Simulation summary

[r2SCAN+rVV10 on r2SCAN geometries] Cl-modified Mo(100) (5.1 Cl nm⁻² added to the bare surface), recoil ejection of MoCl from the surface, kick along the outward normal to the group MoCl as a whole with ligands that it shared with its neighbours, which has 9 Mo-Mo and 1 Cl-Mo bonds to the surface and whose Mo lies 2.12 Å below the highest atom, 0.79 nm² cell at 0 K (remark: the same calculation in r2SCAN missed its lab check on differences between elements' cohesive energies): frozen-fragment dissociation energy for loss of neutral MoCl = 8.05 eV
[RPBE ΔSCF on r2SCAN+rVV10 geometries] bare, unpassivated (100) TiN, C atom (bonded to 3 H and B, and to Ti of the surface; one of 2 alike) of intact adsorbed BMe3, at a coverage of 0.86/nm² (remark: its lab check passed, but had no case like this; the hole is probably overscreened in this small cell): C 1s binding energy (referenced to the Fermi level, calibrated to one measured line) = 284.62 eV
[ωB97M-V//ωB97X-D3(BJ)] the gas-phase dissociative electron attachment e⁻ + CoCp(py) → CoCp⁻ + pyridine, py: pyridine (remark: not checked against measurements; a structure keeps a stray imaginary mode): thermochemical threshold at 0 K = 0.72 eV
[RPBE//rev-vdW-DF2] reaction Cu(hfac)2(g) + N2H4(g) → Cu(s) + 2 Hhfac(g) + NHNH(g), Hhfac: hexafluoroacetylacetone (enol), hfac: hexafluoroacetylacetonate (remark: this method missed its lab check, putting depositions too far uphill): ΔE_elec of reaction = 0.25 eV, reaction free energy at 200 °C with each gas at 1 bar = -0.78 eV, reaction free energy at 300 °C with each gas at 1 bar = -0.96 eV, reaction free energy at 400 °C with each gas at 1 bar = -1.14 eV
[dielectric-dependent range-separated hybrid r2SCAN] isolated Cl adatom on an unsupported SnO monolayer (remark: one charge is never the lowest in HSE06 (negative U); such values missed their lab check): E(+/0) - E_VBM = 2.76 eV, E_CBM - E(+/0) = 2.86 eV, ε(+1/0) − E_vac = -4.29 eV, E(0/-) - E_VBM = 2.19 eV, E_CBM - E(0/-) = 3.43 eV, ε(0/-1) − E_vac = -4.87 eV
[r2SCAN on HSE06 geometries] monoclinic zirconium dioxide, Hf_Zr-Al_Zr complex, charge 0, spin 1/2, about C1 symmetry, nucleus: Zr with 7 O at 2.03 to 2.33 Å, 2.33 Å from the atom with the most spin (remark: a lower, rearranged state exists; the isotropic part is numerically unsure by about 3 MHz; the isotropic part lacks core polarization; in a test radical the isotropic part was over 25% off the all-electron value): a_iso(⁹¹Zr) = 8.79 MHz
[rev-vdW-DF2] the reaction Al(C2H5)3* → Al(C2H5)2* + C2H5* on Al/Ni-terminated NiAl(110) precovered with 3.2 C2H5 per nm², 0.94 nm² cell (remark: this method missed its lab check on clean surfaces' barriers; the saddle has no imaginary mode on a rigid slab; any barrier to entering the layer is left out): apparent activation barrier, referenced to the gas-phase reactant = -0.85 eV
[optB88-vdW//rev-vdW-DF2] reaction Si3H8* → SiH3SiHSiH3* + H* on Si-terminated C54-TiSi2(111) precovered with 3.9 (Cp) per nm², periodic surface cell of 1.82 square nanometres (remark: the same calculation in rev-vdW-DF2 missed its lab check on clean surfaces' barriers; it may split as it lands; the layer has a lower arrangement that the search missed; the surface itself rearranges; the layer rearranges into a higher form than its reference, and a lower one may exist; the barrier may be too low, as DFT didn't follow the whole path): barrier height from the adsorbed reactant to the transition state = 2.11 eV
[RPBE//rev-vdW-DF2] NbI5 on the N(CH3)2-modified NbSi2(10-12) slab (silicon termination, initial N(CH3)2 surface density 3.3 per nm²), periodic surface cell of 1.53 square nanometres (remark: the same calculation in rev-vdW-DF2 missed its lab check on clean surfaces; the search may have missed a lower arrangement of the layer): adsorption energy E_ads (negative = bound) = 0.82 eV
[HSE06-D3(BJ)//r2SCAN+rVV10] I-terminated Ge(100)-(2×1), one I per dimer atom, etch step (*Ge)2(*GeI)GeI + I(g) → (*Ge)2GeI2 + *GeI• (I• breaking the Ge-Ge dimer bond), in-plane supercell area: 1.28 nm2 (remark: not checked against measurements; a ligand bridges two atoms, which the equation doesn't show; other bonds change too; the product isn't quite the equation's; without the halogen atom's spin-orbit coupling): energy of the product relative to the separated reactants = -0.33 eV
[GGA-PBEsol] HfO2(-111) (monoclinic, hydroxylated, terminal OH 2.3/nm², bridging OH 2.3/nm²), band of the O-H stretch of OH bonded to Hf (one mode per cell) at the reacting site before the step O-H* + RuCp2 → O-Ru(C5H5)* + CpH, slab model with a cell area of 1.3 nm²: average bond length for the stretching mode = 0.972 Å
[HSE] bixbyite indium(III) oxide (Ia-3, No. 206), H_i-C_O complex, charge 0, spin 1/2, about C1 symmetry, nucleus: H with 1 C at 1.10 Å, part of the defect, 1.1 Å from the atom with the most spin (remark: this charge is never the stable one): ¹H Fermi contact coupling = -38.2 MHz, ¹H anisotropic hyperfine constant b (A∥ = a + 2b) = -15.8 MHz, Voronoi spin population of the atom = 0.066 electrons, s-orbital spin population in the atom's PAW sphere = -0.009 electrons, net p-electron spin within the atom's projector augmented-wave sphere = 0.006 electrons
[ωB97M-V/C-PCM//B3LYP-D4] the aqueous cleavage of the Si-O bond of Si(OH)3-OSn(OH)3 (a cluster model of a silicate of Sn) by water, 3 further explicit waters, in pure water, associative path (remark: this method missed its lab check; the change with temperature is unreliable; the metal has fewer neighbors than in many solids, so may react far more easily than its film; the metal may hold too few waters; forms with a further bridge, which can be much lower, were left out): log10 of the Eyring rate constant per bond (s⁻¹) in pure water at 80 °C = 3.1, log10 of the Eyring rate constant per bond (s⁻¹) in pure water at 160 °C = 4.7
[rev-vdW-DF2] a bilayer of ZrSSe (S-Zr-Se from the bottom) on SnS2 in AbC BaC stacking, sites lettered from the bottom, anions in capitals, strained to a common lattice (remark: not checked against measurements): theoretical bandgap energy = 0.5 eV
[r²SCAN] niobium trialuminide (I4/mmm, No. 139), In_Nb center, element-rich limits at μi = μi(pure element) or where a vacancy formation energy reaches zero, other compounds neglected (remark: not checked against measurements): In impurity formation energy in the Nb-rich limit, referenced to bulk In = 4.38 eV, In impurity formation energy in the Al-rich limit, referenced to bulk In = 2.45 eV
[finite-field PBEsol] (101) surface of α-cristobalite SiO2 with 4.9 Q³ silanols/nm², those unreacted O-H bonds that were held in place (3 per cell) around the step O-SiMe3* + SiCl4 → O-SiCl3* + SiMe3Cl (earlier: SiMe3(NMe2) binds at O-H and loses NMe2 as HNMe2), slab model with a cell area of 1.6 nm² (remark: not checked against measurements; each bond is taken as a local mode): sum of the infrared intensities of their stretching vibrations before the step, for light polarized along the surface normal = 24 km/mol
[rev-vdW-DF2] reaction Si3H8* → SiH3SiH2* + SiH3* on Si-terminated PtSi(011) (axes b < a < c) precovered with 3.8 CH2CHCH2 per nm², periodic surface cell of 1.58 square nanometres (remark: this method missed its lab check on clean surfaces' barriers; the layer rearranges into a higher form than its reference, and a lower one may exist; a lower path, on which other bonds change too, may exist; the clean surface was searched harder than the layer): ΔΔE_TS (covered − clean, each vs. gas phase) = 1.65 eV
[DD-PBE0 on HSE06 geometries] wurtzite aluminum nitride, Mg_Al-Be_Al complex, charge -1, spin 1/2, about Cs symmetry, nucleus: Mg with 4 N at 1.98 to 2.20 Å, part of the defect, 2.2 Å from the atom with the most spin (remark: the isotropic part lacks core polarization): ²⁵Mg Fermi contact term a_iso = 3.90 MHz, ²⁵Mg axial hyperfine parameter b (A∥ = a + 2b) = -2.20 MHz
[HSE] V_Si near the interface of SiO2 on strain-relaxed Si0.25Ge0.75(001), distance to interface 1 = 0.2 Å, in a-SiO2, nearest neighbors 2 × O, 2 × Si (remark: one site in one model): total spin magnetic moment (q = 0) = 0.00 μB, d_min(O-Si) across the vacancy, q = 0 = 1.67 Å
[PBEsol + defect scattering theory] Ru2Si (Pnma, No. 62), V_Ru-N_i complex, vacancy on the 4c Ru site whose nearest neighbor is Si at 2.44 Å, in a hole beside the vacant site (remark: not checked against measurements): average residual resistivity per at.% over crystal directions, dilute limit = 66.5 μΩ cm per at.%
[r2SCAN ΔSCF on HSE06 geometries] model 4 of the polar SiO2/4H-SiC interfaces, C atom (bonded to 1 H at 1.08 Å, 1 C at 1.55 Å and 2 Si at 1.85 to 1.93 Å; 1.2 Å from the defect's centre; 1.5 Å into the 4H-SiC from the interface at the Si face (0001) of 4H-SiC) at a regular C-C bond with added 2 F (charge 0; 0.4 Å into the 4H-SiC from the interface at the Si face (0001) of 4H-SiC) in a stack (remark: atoms' shifts narrowly missed their lab check; one small model of the interface; a bond of the stack has broken; the named bond stays whole, and another breaks): shift in the carbon 1s core-electron binding energy from its mean inside the pristine 4H-SiC = 0.47 eV
[HSE06 on r2SCAN geometries] amorphous Ga-Zn oxide (Ga:Zn = 1:2), 84 O atoms, defect-free, quenched sample 5 (remark: such values missed their lab check; a learned potential made the glass): average magnitude of the ¹⁷O quadrupole coupling constant C_Q over all O atoms = 3.76 MHz, mean absolute ¹⁷O C_Q of the 43 OM3 sites (M = metal) = 4.88 MHz, mean absolute ¹⁷O C_Q of the 40 OM4 sites (M = metal) = 2.61 MHz
[optB86b-vdW] a bilayer of α-In2Se3-type Ga2Te3 (fourfold side up) on α-In2Se3-type Ga2Te3 (fourfold side down) sliding from AbBcA BcAaB to AbBcA CaBbC stacking, sites lettered from the bottom, anions in capitals (remark: not checked against measurements; rough, as the gap is nearly or fully closed; a layer's own planes slip at some shifts, so it may keep its form only by symmetry; sensitive to the choice of valence shells): interlayer binding energy (in AbBcA BcAaB stacking) = 23.40 meV/Å²
[rev-vdW-DF2 on r2SCAN+rVV10 geometries] one Se atom on free-standing monolayer h-BN with a Stone-Wales defect, the relaxed defect's two sides differ, and one is called the upper (remark: r2SCAN+rVV10 missed the one such barrier measured; bonds of the sheet break open; new bonds form within the sheet; the atom heals the defect; partly strain, at r2SCAN+rVV10's lattice constant): saddle-point energy for passage through the sheet relative to the isolated atom = 0.77 eV, saddle-point energy for passage through the sheet, relative to the pristine-sheet adatom = 1.44 eV
[ωB97X-D3(BJ)] gas-phase protolysis Sc(MeCp)3 + N2H4 → Sc(NH2NH)(MeCp)2 + MeCpH, MeCpH: 1-methylcyclopentadiene: Sc–C bond distance (reacting bond, first reactant) = 2.50 Å, first-reactant Mayer bond order for the Sc–C bond that undergoes reaction = 1.63, Hirshfeld charge of Sc in the first reactant = 0.42 e, R_H–N (reacting bond in reactant 2) = 1.02 Å, Mayer bond order in reactant 2 of the H–N bond involved in the reaction = 0.99
[LAK on r2SCAN geometries] amorphous In-Ga-Zn oxide (In:Ga:Zn = 1:1:4), O atom (bonded to 1 In, 1 Ga and 2 Zn; 3.24 Å from the defect) at an O vacancy holding one H (charge +1; as H on metal; the missing O was bonded to 1 Ga and 2 Zn; nearest metals Ga at 1.8 Å, Zn at 2.1 Å, Zn at 2.8 Å, Zn at 3.2 Å and Zn at 3.3 Å) (remark: such values missed their lab check; a learned potential made the glass): oxygen-17 quadrupolar coupling C_Q = 1.72 MHz
[optB88-vdW//rev-vdW-DF2] CH3Br* → CH3* + Br* on Si-terminated HfSi(210) (b < c < a) (remark: not checked against measurements): reaction energy with each species adsorbed separately = -1.22 eV
[B2GP-PLYP-D3(BJ)//ωB97X-D3(BJ)] gaseous As(SMe)3, name: tris(methanethiolato)arsine (remark: not checked against measurements): vertical ionization potential = 8.34 eV, adiabatic ionisation energy = 8.01 eV, EA (adiabatic) = 0.39 eV, vertical detachment energy (VDE) of the anion = 1.55 eV
[HSE06 on r2SCAN geometries] non-crystalline Ga-Zn oxide of metal composition Ga:Zn = 5:1, Ga atom (bonded to 4 O; 3.46 Å from the defect) at an O vacancy holding one H (charge +1; as H on metal; the missing O was bonded to 3 Ga; nearest metals Ga at 1.8 Å, Ga at 2.1 Å, Ga at 2.9 Å, Ga at 3.1 Å and Ga at 3.7 Å) (remark: such values missed their lab check; a learned potential made the glass; includes a lasting rearrangement of the glass): ⁷¹Ga quadrupolar coupling constant C_Q = 17.2 MHz
[r²SCAN] amorphous indium gallium zinc oxide with an atomic ratio of In:Ga:Zn = 2:1:3, O atom (bonded to 1 In and 3 Zn; 2.53 Å from the defect) at an O vacancy (charge 0; the missing O was bonded to 2 In and 2 Zn; nearest metals Zn at 1.4 Å, In at 1.8 Å, Zn at 1.9 Å, In at 2.5 Å and In at 3.5 Å) (remark: such values missed their lab check; a learned potential made the glass): oxygen-17 quadrupolar coupling C_Q = -1.33 MHz, asymmetry ηQ of the quadrupole coupling tensor = 0.61
[RPBE on rescaled PBEsol geometries] Ir (Fm-3m), step along [1-12] on the (110) surface, unreconstructed, one layer high (remark: the same calculation in r2SCAN+rVV10 missed its lab check; not converged with the slab's thickness or the k-mesh): isolated-step energy per unit length (extrapolated from terrace widths of 4.4 to 13.3 Å) = 33.9 meV/Å
[HSE] hexagonal lanthana (P-3m1, No. 164), Y_La-Al_La complex, q = -1, S = 1/2, approximate Cs symmetry: summed spin population Σρ(Al) = 0.00 electrons, summed spin population Σρ(La) = 0.43 electrons, summed spin population Σρ(O) = 0.46 electrons, summed spin population Σρ(Y) = 0.11 electrons